First-principles data

We ran PET-OMat-S (machine-learned potential) on Ni2FeMn in I-4m2 (remark: without LO-TO splitting) and found that its highest zone-center phonon is 264 cm-1.
We ran rev-vdW-DF2 on ZnSnSSe in R3m (remark: without LO-TO splitting) and found that its highest zone-center phonon is 323 cm-1.
When W2MoSi6 in C222 is calculated with GGA-PBEsol (remark: without LO-TO splitting), the highest zone-center phonon is 422 cm-1.
When VTiSi4 in Amm2 is calculated with PET-OMAD-S (machine-learned potential) (remark: without LO-TO splitting), the highest zone-center phonon is 470 cm-1.
When Zn2PI in R3m is calculated with PBE+D3(BJ) (remark: without LO-TO splitting), the highest zone-center phonon is 353 cm-1.
When Ni4VZr in C2/m is calculated with PET-OMat-S (machine-learned potential) (remark: without LO-TO splitting), the highest zone-center phonon is 288 cm-1.
When CdPbSe2 in Pmn2_1 is calculated with PET-OMat-S (machine-learned potential) (remark: without LO-TO splitting), the highest zone-center phonon is 159 cm-1.
When BiSbGa2Te6 in Pm is calculated with SevenNet-0+D3(BJ) (machine-learned potential) (remark: without LO-TO splitting), the highest zone-center phonon is 193 cm-1.
We ran PET-OMAD-S+D3(BJ) (machine-learned potential) on ZnCd2Cl6 in C2/m (remark: without LO-TO splitting) and found that its highest zone-center phonon is 246 cm-1.
We ran GGA-PBEsol on Al2AsSb in Cm (remark: without LO-TO splitting) and found that its highest zone-center phonon is 282 cm-1.
We ran GGA-PBE on Ti2NCl in P-6m2 (remark: without LO-TO splitting) and found that its highest zone-center phonon is 443 cm-1.
We ran PET-OMat-S (machine-learned potential) on NiPdSi2 in P2_1 (remark: without LO-TO splitting) and found that its highest zone-center phonon is 328 cm-1.
When AlGa2As3 in Cmc2_1 is calculated with PET-OMAD-S (machine-learned potential) (remark: without LO-TO splitting), the highest zone-center phonon is 353 cm-1.
We ran PET-OMAD-S+D3(BJ) (machine-learned potential) on CuNaCl2 in P3m1 (remark: without LO-TO splitting) and found that its highest zone-center phonon is 261 cm-1.
When Ta3NbC4 in C2/m is calculated with PET-MAD-S 1.6 (machine-learned potential) (remark: without LO-TO splitting), the highest zone-center phonon is 626 cm-1.
When Zn4HgSe4Te in Imm2 is calculated with GGA-PBE (remark: without LO-TO splitting), the highest zone-center phonon is 213 cm-1.